Simulation summary

1. SrBe2N2 (strontium beryllium nitride) (space group I4/mcm, tetragonal), (100) face, d_slab = 11.2 Å: PBEsol+D3(BJ) conduction band minimum below the vacuum level 3.09 eV
2. Al2InNP2 (space group Imm2, orthorhombic), (100) face, d_slab = 3.8 Å: r2SCAN+D4 theoretical minimum direct band gap 2.957 eV